{"compound": "Ti4Au4AlIn3 intermetallic", "space_group": "Imm2", "method": "r²SCAN", "mean separation ⟨d⟩ between indium and its 11 closest neighbors [angstrom]": 2.935}